| compound | space group | theory | density of states within about 0.4 eV of the Fermi level [states/eV per atom] |
|---|---|---|---|
| Zr3AlC2 MAX phase | P63/mmc | r2SCAN+SOC | 0.276 |